Simulation summary

| Formula | Space group | Theory | Result |
|---|---|---|---|
| orthorhombic GaLa₂P | Cmcm | r²SCAN | ħΩ_p 2.3 eV; rms electron speed at E_F 0.34 ×10⁶ m/s; logarithmic average phonon frequency ω_log 12 meV; ħω̄_2 15 meV; λ⟨(ħω)²⟩ 79 meV²; λ-weighted median phonon energy 11 meV |
| hexagonal Al₃Pd₂Ca | P6/mmm | r²SCAN | plasma frequency along the a axis 3.6 eV; ħω_p,c 5.4 eV |
| hexagonal Rh₂Th | P6₃/mmc | r²SCAN | ħΩ_p 2.5 eV; rms electron speed at E_F 0.42 ×10⁶ m/s; electronic density of states N(E_F) for both spin directions 0.25 per eV per atom; electron-phonon coupling strength 0.26; electron–phonon transport coupling constant λ_tr 0.29; median phonon energy weighted by α_tr²F(ω)/ω 9.0 meV |
| tetragonal InPd₅S | P4/mmm | r²SCAN | ħΩ_p 3.2 eV; rms electron speed at E_F 0.36 ×10⁶ m/s; electronic density of states N(E_F) for both spin directions 0.47 per eV per atom; electron-phonon coupling strength 0.35; electron–phonon transport coupling constant λ_tr 0.39; median phonon energy weighted by α_tr²F(ω)/ω 15 meV |
| D023 HfAl3 | I4/mmm | r²SCAN | plasma frequency along the a axis 5.1 eV; ħω_p,c 3.7 eV |
| tetragonal Ni₂B | I4/mcm | r²SCAN | plasma frequency along the a axis 4.7 eV; ħω_p,c 5.8 eV |
| Li4Pr3Ge4 | Immm | r²SCAN | ħΩ_p 2.7 eV; rms electron speed at E_F 0.50 ×10⁶ m/s; electronic density of states N(E_F) for both spin directions 0.23 per eV per atom; electron-phonon coupling strength 0.27; electron–phonon transport coupling constant λ_tr 0.27; median phonon energy weighted by α_tr²F(ω)/ω 15 meV |
| tetragonal Ga₂Ta₃ | P4/mbm | r²SCAN | plasma frequency along the a axis 3.2 eV; ħω_p,c 5.0 eV |
| Ta8Rh | I4/mmm | r²SCAN | plasma frequency along the a axis 4.2 eV; ħω_p,c 6.6 eV |
| La3PbC | Pm-3m | r²SCAN | ħΩ_p 2.9 eV; rms electron speed at E_F 0.44 ×10⁶ m/s; logarithmic average phonon frequency ω_log 12 meV; ħω̄_2 19 meV; λ⟨(ħω)²⟩ 270 meV²; λ-weighted median phonon energy 9.6 meV |
| tetragonal MnGdSi | P4/nmm | GGA-PBEsol | Drude plasma energy ħω_p in the majority-spin channel 1.6 eV; N(E_F) for majority spin 0.36 per eV per atom; majority-spin electron–phonon coupling constant λ 0.41; spin-resolved λ_tr for the majority channel 0.43; plasma frequency of the minority-spin carriers 1.6 eV; density of states at the Fermi energy in the minority spin channel 0.42 per eV per atom |
| rhombohedral Rh₄Zr₃ | R-3 | r²SCAN | plasma frequency along the a axis 2.5 eV; ħω_p,c 2.6 eV |
| MgRh4Zn2Si | P4/mmm | r²SCAN | plasma frequency along the a axis 5.8 eV; ħω_p,c 5.5 eV |
| BaCuSn2 | Cmcm | r²SCAN | ħΩ_p 4.2 eV; rms electron speed at E_F 0.66 ×10⁶ m/s; electronic density of states N(E_F) for both spin directions 0.42 per eV per atom; electron-phonon coupling strength 0.47; electron–phonon transport coupling constant λ_tr 0.48; median phonon energy weighted by α_tr²F(ω)/ω 9.0 meV |
| tetragonal Ru₂YP₂ | I4/mmm | r²SCAN | ħΩ_p 4.3 eV; rms electron speed at E_F 0.54 ×10⁶ m/s; electronic density of states N(E_F) for both spin directions 0.38 per eV per atom; electron-phonon coupling strength 0.40; electron–phonon transport coupling constant λ_tr 0.36; median phonon energy weighted by α_tr²F(ω)/ω 19 meV |
| L12 Rh₃Ti | - | r²SCAN | ħΩ_p 6.2 eV; rms electron speed at E_F 0.50 ×10⁶ m/s; electronic density of states N(E_F) for both spin directions 0.82 per eV per atom; electron-phonon coupling strength 0.42; electron–phonon transport coupling constant λ_tr 0.43; median phonon energy weighted by α_tr²F(ω)/ω 21 meV |